First-principles data

1. an isolated pair of neutral Fe and La atoms, lowest electronic state found, relative to the separate atoms: scalar-relativistic r2SCAN (remark: not checked against measurements) interaction energy (0.3 Å apart) 8943.1 eV, interaction energy (0.35 Å apart) 6001.8 eV, interaction energy (0.4 Å apart) 4199.8 eV, interaction energy (0.45 Å apart) 2970.4 eV, interaction energy (0.5 Å apart) 2112.5 eV, interaction energy (0.6 Å apart) 1138.9 eV
2. pair of neutral He and Bi atoms in vacuum, lowest electronic state found, relative to the separate atoms: scalar-relativistic MP2 (remark: not checked against measurements) interaction energy (0.1 Å apart) 10043.8 eV, interaction energy (0.125 Å apart) 6829.1 eV, interaction energy (0.15 Å apart) 4851.9 eV, interaction energy (0.2 Å apart) 2708.1 eV, interaction energy (0.25 Å apart) 1685.5 eV, interaction energy (0.3 Å apart) 1124.7 eV
3. pair of neutral Ga and Lu atoms in vacuum, lowest electronic state found, relative to the separate atoms: scalar-relativistic CCSD(T) (remark: not checked against measurements) interaction energy (1.6 Å apart) 13.35 eV, interaction energy (2 Å apart) 1.904 eV, interaction energy (2.2 Å apart) -0.203 eV, interaction energy (2.4 Å apart) -1.195 eV
4. pair of neutral Ge and Ba atoms in vacuum, lowest electronic state found, relative to the separate atoms: scalar-relativistic LDA (remark: not checked against measurements) interaction energy (0.7 Å apart) 839.7 eV, interaction energy (0.8 Å apart) 505.6 eV, interaction energy (0.9 Å apart) 311.6 eV, interaction energy (1 Å apart) 200.0 eV, interaction energy (1.1 Å apart) 132.7 eV, interaction energy (1.2 Å apart) 89.36 eV